DFT results

Task: estimate the r2SCAN result for a Zn atom (neighbours O at 1.80, 1.92 and 2.01 Å; nearest metal Ga at 3.08 Å; 2.19 Å from the defect) at an O vacancy holding one H (charge 0; as H on metal; the missing O was bonded to 2 In and 1 Ga; nearest metals In at 2.0 Å, Zn at 2.2 Å, Zn at 2.6 Å, Zn at 2.7 Å and Ga at 2.9 Å) in InGaZnO4 (amorphous, quench rate = 270 K/ps) (remark: not checked against measurements; a learned potential made the glass; it may ionize in a larger cell; the isotropic part lacks core polarization).
Answer: isotropic ⁶⁷Zn hyperfine coupling -2.5 MHz, principal ⁶⁷Zn hyperfine value (smallest in size) 0.8 MHz, principal ⁶⁷Zn hyperfine value (middle in size) -3.1 MHz and principal ⁶⁷Zn hyperfine value (largest in size) -5.1 MHz

Q: What does r2SCAN give for Si3Ge in the P-4m2 structure with 12.5% As occupancy of the Ge sublattice (1.5×10²¹ cm⁻³) (ordered alloy, periodic array of neutral dopants, at the undoped r2SCAN lattice, no spin-orbit coupling) (remark: not checked against measurements)?
A: The band velocity relative to the undoped band's (corrected for the array's band folding, at the Fermi surface) is 1, the spectral weight kept by the unfolded band (at the Fermi surface) is 94 %, the share of the band on As (at the Fermi surface) is 7.7 % and the share of the band on the replaced atom before doping (at the Fermi surface) is 4.4 %.

Task: estimate the HSE06-D3(BJ)//r2SCAN+rVV10 result for the reaction SiH3* + H* → SiH2* + H2(g) (elimination from an adsorbed fragment; the group's H leaves with the other site's H) at neighbouring atoms of two dimers in one row (Ge-SiH3 and Ge-H) on otherwise H-covered Ge(001)-2×1 (2.56 nm² cell) (remark: not checked against measurements; the path's product lies well above the lowest).
Answer: reaction energy (to the separated products) 2.16 eV, reaction energy (to the adsorbed products, before desorption) 2.07 eV and desorption energy of the gaseous product 0.09 eV

Q: What does r2SCAN+rVV10 give for bis(N,N'-diisopropylacetamidinato)nickel adsorbed on bare Cu(111) (coverage 0.67 per nm², intact)?
A: The shortest bond from adsorbate Ni to surface Cu is 2.40 Å, the shortest bond from adsorbate N to surface Cu is 2.11 Å, the largest change in Ni-N bond length on adsorption is 0.281 Å, the largest change in C-N bond length on adsorption is 0.073 Å and the largest change in C-C bond length on adsorption is -0.016 Å.

Q: What does r2SCAN ΔSCF on r2SCAN+rVV10 geometries give for a surface Zr atom (bonded to 6 O, and to O of the adsorbate; 1.7 Å below the adsorbate-free surface's top heavy atom) beside reacted CF3COOH (split into C2F3O2 (on Zr) and H (on O)) on hydroxylated monoclinic ZrO2(-111), with 4.5 bridging OH per nm² (coverage 0.75 per nm²) (remark: its lab check passed, but had no case like this; other products may be lower; less sure for a transition metal in a compound)?
A: The core-level Zr 3d5/2 binding-energy shift (relative to the substrate's own line) is 0.20 eV, the initial-state part of the Zr 3d5/2 shift (relative to the substrate's own line) is 0.12 eV and the final-state (screening) part of the Zr 3d5/2 shift (relative to the substrate's own line) is 0.08 eV.

Task: estimate the PBE0-D3(BJ) result for the gas-phase reaction VCl3Br → VCl3 + Br.
Answer: bond dissociation enthalpy at 298 K 230.8 kJ/mol and reaction entropy at 298 K and 1 bar 132 J/(mol K)

Q: What does RPBE//rev-vdW-DF2 give for SiCl3N(C(CH3)(NCH3))(CH3) adsorbed on the nickel-terminated (100) surface of δ-phase Ni2Si (indexed with b < a < c) (remark: the same calculation in rev-vdW-DF2 missed its lab check; a lower, chelated state may have been missed; some starts fell apart, so it may be short-lived)?
A: The adsorption energy (negative if bound) is 0.17 eV and the formation energy (against CH4(g), NH3(g), SiH4(g), HCl(g) and H2(g)) is 3.11 eV.

Q: What does ωB97M-V//ωB97X-D3(BJ) give for the gas-phase dissociative electron attachment e⁻ + W(iPr)F5 → WF5⁻ + iPr (remark: not checked against measurements)?
A: The thermochemical threshold energy at 0 K is -0.57 eV.

Task: estimate the ωB97M-V//r2SCAN+rVV10 result for HfCl4 adsorbed on a full inhibitor layer of benzenethiol (bound by PhSH + NH2* → C6H5S* + NH3; 3.4 per nm²), less one molecule per cell, on a-Si3N4 surface bearing 4.3 NH2 groups and 4.3 NH groups per nm² (1.16 nm² cell) (remark: not checked against measurements; one patch of a glass that a learned potential made; the slab has a lower form).
Answer: molecular adsorption energy (negative if bound) -1.50 eV

Q: What does optB88-vdW//rev-vdW-DF2 give for CH3CH* → CH3* + CH* on the Si-terminated C49-TiSi2(021) surface (a < c < b) (remark: not checked against measurements)?
A: The reaction energy (each species adsorbed separately) is -0.81 eV.

Q: What does rev-vdW-DF2//r2SCAN+rVV10 give for HCOOH adsorbed on bare β-Ga2O3(010) (coverage 0.73 per nm², reacted: split into CHO2 (on Ga) and H (on O), 1 O-H bond opened) (remark: the surface is metastable, as it has a lower form; other products may be lower)?
A: The reactive adsorption energy from the gas (negative if exothermic) is -2.87 eV.

Q: What does ωB97M-V/SMD//B3LYP-D4 give for the aqueous cleavage of the Al-O bond of Al(OH)2(H2O)-OSi(OH)3 (a cluster model of a silicate of Al) by HF with H3O⁺ (3 further explicit waters, etchant at 1 mol/L, its parts already together, a path on which the metal first binds the new group) (remark: this method missed its lab check; includes the metal's uptake of water; the metal may hold too few waters; forms with a further bridge, which can be much lower, were left out)?
A: The electronic energy of the product complex relative to the separated reactants is -131.5 kJ/mol.

Task: estimate the r2SCAN+rVV10 result for the reaction BCl3 → BCl2* + Cl* (opening one of the surface's Si-O bonds) on dried amorphous SiO2, with strained, exposed Si and 1.4 free OH per nm² (1.45 nm² cell) (remark: one patch of a glass that a learned potential made; the slab has a lower form).
Answer: B-O distance at the transition state (a bond that the reaction forms) 2.24 Å, Cl-Si distance at the transition state (a bond that the reaction forms) 2.90 Å, B-Cl distance at the transition state (a bond that the reaction breaks) 1.78 Å, O-Si distance at the transition state (a bond that the reaction breaks) 1.72 Å, lower bound on the transition state's imaginary frequency 139 cm-1 and zero-point correction to the transition-state energy (relative to the separated reactants) -0.01 eV

Task: estimate the r2SCAN with half a core hole result for an O atom (neighbours Ga at 1.86 Å (which has 4 O), Ga at 1.91 Å (4 O), In at 2.14 Å (5 O)) in amorphous In-Ga-Zn-O (In:Ga:Zn = 1:2:1) (defect-free, quenched sample 4, 1 eV broadening, energy scale calibrated to ZnO's measured peak) (remark: not checked against measurements; a learned potential made the glass).
Answer: peak cross-section of the O K-edge absorption (1st of 3 peaks) 1.10 Mb, peak cross-section of the O K-edge absorption (2nd of 3 peaks) 1.08 Mb and peak cross-section of the O K-edge absorption (3rd of 3 peaks) 0.49 Mb

Q: What does transition-state theory on rev-vdW-DF2//r2SCAN+rVV10 (no better than guessing on published processes) give for the initial uptake of (2,4-dimethylpentadienyl)(ethylcyclopentadienyl)ruthenium after the inhibitor butanal (100 Pa; a layer with a one-molecule gap in each cell wherever it stays) on clean Ru(0001) vs. amorphous SiO2 with 4.1 OH/nm² (precursor at 10 Pa) (remark: this method missed its lab check on sticking probabilities; first steps on ideal surfaces, not a film's selectivity; one patch of a glass that a learned potential made; the limits are for a further step that takes 1 s or no time; the slab has a lower form; this approach missed its lab check on selectivity; uptake on Ru(0001) may be too high; uptake on SiO2 is rough)?
A: The lower limit of log10 of the uptake rate on Ru(0001) over that on SiO2 (150 °C) is -3.7 and the upper limit of log10 of the uptake rate on Ru(0001) over that on SiO2 (150 °C) is 5.7.

Task: estimate the rev-vdW-DF2//r2SCAN+rVV10 result for P(OEt)3 adsorbed on hydroxylated α-Al2O3(0001), with 15.3 bridging OH per nm² (coverage 0.73 per nm², intact) (remark: not checked against measurements).
Answer: adsorption energy (negative if bound) -0.92 eV

Task: estimate the ωB97M-V//ωB97X-D3(BJ) result for gaseous AsMe2(NCO) (name: (isocyanato)dimethylarsine).
Answer: root-mean-square radius of the orbital emptied by vertical ionization 2.0 Å

Task: estimate the r2SCAN result for Na-doped wurtzite ZnO with 4.17% cation substitution and compensating O vacancies on 2.08% of O sites (stress-free, one quasi-random Zn46Na2O47 cell) (remark: the same calculation in r2SCAN+rVV10 missed its lab check).
Answer: optical permittivity perpendicular to c 4.30 and optical permittivity along c 4.33

Q: What does scalar-relativistic LDA give for an isolated system of one neutral gallium atom and one neutral xenon atom (lowest electronic state found, head-on collision, by centre-of-mass energy) (remark: not checked against measurements)?
A: The distance of closest approach (at 1 eV) is 2.355 Å, the distance of closest approach (at 3 eV) is 2.095 Å, the distance of closest approach (at 10 eV) is 1.770 Å, the distance of closest approach (at 30 eV) is 1.467 Å, the distance of closest approach (at 100 eV) is 1.147 Å and the distance of closest approach (at 300 eV) is 0.897 Å.

Q: What does scalar-relativistic r2SCAN give for an isolated pair of neutral Fe and La atoms (lowest electronic state found, the interaction energy over the bare nuclei's repulsion) (remark: not checked against measurements)?
A: The screening function (0.3 Å apart) is 0.126, the screening function (0.35 Å apart) is 0.0984, the screening function (0.4 Å apart) is 0.0787, the screening function (0.45 Å apart) is 0.0626, the screening function (0.5 Å apart) is 0.0495 and the screening function (0.6 Å apart) is 0.0320.

Task: estimate the scalar-relativistic r2SCAN result for an isolated pair of neutral Mg and Ga atoms (lowest electronic state found, head-on collision, by centre-of-mass energy) (remark: not checked against measurements).
Answer: distance of closest approach (at 1 eV) 2.066 Å, distance of closest approach (at 3 eV) 1.827 Å, distance of closest approach (at 10 eV) 1.483 Å, distance of closest approach (at 30 eV) 1.169 Å, distance of closest approach (at 100 eV) 0.890 Å and distance of closest approach (at 300 eV) 0.674 Å

Q: What does vdW-DF2 give for GaEt3 adsorbed on bare Rh(111) (coverage 1.01 per nm², intact) (remark: the same calculation in r2SCAN+rVV10 missed its lab check; at best metastable, as a reacted form is lower in r2SCAN+rVV10)?
A: The adsorption energy (negative if bound) is -0.56 eV.

Task: estimate the PBE0-D4//rev-vdW-DF2 result for solid Ga(acac)(Me)2 (molecular crystal, space group P-1, 2 formula units per primitive cell, hypothetical packing copied from the In analogue) (remark: the same calculation in rev-vdW-DF2 missed its lab check on differences between like compounds).
Answer: static sublimation energy (no vibrations) 79.0 kJ/mol, sublimation enthalpy at 298 K 73.2 kJ/mol and D4 dispersion part of the static sublimation energy 84.7 kJ/mol

Task: estimate the HSE06 on r2SCAN geometries result for a Ga atom (bonded to 5 O; 3.56 Å from the defect) at interstitial H (charge +1; as a hydroxyl; nearest metals Ga at 2.3 Å, Zn at 2.5 Å, Ga at 2.5 Å, Ga at 2.5 Å and Zn at 2.8 Å) in amorphous In-Ga-Zn oxide (In:Ga:Zn = 1:4:1) (remark: such values missed their lab check; a learned potential made the glass).
Answer: quadrupole coupling C_Q of ⁷¹Ga -14.4 MHz